- Mg1 S4 Sn1 Tl2 (space group I-42m, No. 121): r2SCAN+rVV10 electron effective mass 0.35 electron masses
- Ag1 Au1 Ir2 Sn8 (space group I4/mmm, No. 139): r2SCAN volume 23.2 Å³ per atom
- Co1 Cu10 Pt1 (space group C2/m, No. 12): r2SCAN formation energy -0.01 eV per atom
- In2 Rh1 (space group P4/mmm, No. 123): PET-OMat-S (machine-learned potential) formation energy -0.31 eV per atom